Simulation summary

compound	space group	case	functional	result
wurtzite-stannite Cu<sub>2</sub>HgGeS<sub>4</sub>	-	temperature: 300, bands: hse06, carriers: holes, doping: 19	strained cells' levels (r²SCAN, without spin-orbit coupling)	deformation potential constant for holes 2.1 eV
CdZnSe2	P-4m2	-	full matrix elements in PBEsol, on HSE06's bands	electron mobility μ<sub>e</sub> (full matrix elements) 820 cm²/(V s); hole mobility μ<sub>h</sub> (full matrix elements) 65 cm²/(V s)